Q: What does r²SCAN+rVV10 give for a-As₂₄Te₃₇Se₃₉ (remark: a learned potential made the glass; this method failed its lab check; its conductivities tend to be low)?
A: The vibrational thermal conductivity at 100 K in the Allen–Feldman model is 0.126 W m-1 K-1, the vibrational thermal conductivity at 150 K in the Allen–Feldman model is 0.131 W m-1 K-1, the vibrational thermal conductivity at 200 K in the Allen–Feldman model is 0.133 W m-1 K-1, the vibrational thermal conductivity at 250 K in the Allen–Feldman model is 0.134 W m-1 K-1, the vibrational thermal conductivity at 400 K in the Allen–Feldman model is 0.135 W m-1 K-1 and the vibrational thermal conductivity at 500 K in the Allen–Feldman model is 0.135 W m-1 K-1.